First-principles data

When CsRbPb2STe2 (space group Cm) (+5.4% shear strain between [001] and [010]) is calculated with DFT-HSE06, the theoretical electronic band gap is 1.3 eV.
We ran GLLB-SC on rhombohedral F₆SrTi (space group R3̄m) and found that its theoretical electronic band gap is 7.5 eV.